Ga dangling bond back-bonded to three N atoms near the interface of SiO2 on the polar faces of GaN, 0.7 Å into the GaN from interface 1, the Ga face, (0001), of GaN against SiO2, total charge 0, reaction: Ga• + HCl → Ga-Cl + H / r2SCAN+rVV10 (remark: one path at one site in one model; the released atom ends up bonded, not free; an end point may not be fully relaxed; more than one step, with one saddle converged; not checked against measurements) / apparent activation energy relative to the separated neutral dangling bond and gas-phase HCl: 0.91 eV
As_2O≡Ga• centre near the interface of Al2O3 on cation-terminated In0.5Ga0.5As(001), 0.5 Å into the In0.5Ga0.5As from interface 1, the upper cation-terminated (001) face of In0.5Ga0.5As against Al2O3, total charge 0, reaction: among the atoms of Ga• + HCl, a step that breaks As-In, In-O, O-Al and Cl-H and forms In-O, In-Cl, Ga-H and Al-O / r2SCAN+rVV10 (remark: one path at one site in one model; a more direct path may be much lower; an end point may not be fully relaxed; not checked against measurements) / apparent activation energy relative to the separated neutral dangling bond and gas-phase HCl: -0.27 eV